DFT results

r²SCAN predicts that a neutral In vacancy (site 2 of 4) in In7AlSb8 in Amm2, orthorhombic (32-atom cell, from the pure elements) has an E_form of 2.70 eV.
r2SCAN+D3(BJ) predicts that a neutral Hf vacancy (next to 4 S and 2 Se) in Hf3TaS2Se6 in P2/m, monoclinic (36-atom cell, from the pure elements) (remark: doubtful: the cell, or its vacuum, may be too small for this result) has an E_form of 6.19 eV.
GGA-PBEsol predicts that a neutral C vacancy (site 2 of 3) in Ta5NbC6 in P-3m1, trigonal (48-atom cell, from the pure elements) (remark: doubtful) has an E_form of 0.68 eV.
PET-OMat-S (machine-learned potential) predicts that a neutral Zn-on-La antisite in La2MnZnN in P4/mmm, tetragonal (30-atom cell, from the pure elements) has an E_form of 2.16 eV.
GGA-PBEsol gives a neutral Br vacancy (next to 3 Ca) in a sheet of Ca2MnBr6 (27-atom cell, from the pure elements) an E_form of 3.98 eV.
vdW-DF-cx predicts that a neutral Mg-on-Sc antisite in MgSc3O in Pm-3m, cubic (40-atom cell, from the pure elements) (remark: doubtful: it includes the strain energy of another functional's geometry) has an E_form of 0.98 eV.
MACE-MPA-0 (machine-learned potential) predicts that a neutral Cd vacancy (site 3 of 3) in CuCd6InO8 in P-42m, tetragonal (32-atom cell, from the pure elements) has an E_form of 2.69 eV.
GGA-PBEsol gives a neutral Ir vacancy (site 1 of 2) in CrIr3 in Pmmn, orthorhombic (32-atom cell, Cr-rich) an E_form of 2.15 eV.
r2SCAN+rVV10 gives a neutral Sn vacancy (5-fold site) in Ba2Mg4Sn3Ge in P-4m2, tetragonal (30-atom cell, from the pure elements) (remark: doubtful: it includes the strain energy of another functional's geometry) an E_form of 2.11 eV.
MACE-MPA-0+D3(BJ) (machine-learned potential) predicts that a neutral Cd vacancy (next to 1 Se and 3 Te) in Cd2SeTe in P3m1, trigonal (36-atom cell, from the pure elements) has an E_form of 1.57 eV.
GGA-PBEsol gives a neutral Sn-on-Mg antisite (4-fold site) in Mg4SnSiO8 in C2/m, monoclinic (28-atom cell, from the pure elements) an E_form of 4.19 eV.
MS-PBEl predicts that a neutral Yb vacancy in YbMgSn in P31m (27-atom cell, from the pure elements) (remark: doubtful: it includes the strain energy of another functional's geometry) has an E_form of 2.85 eV.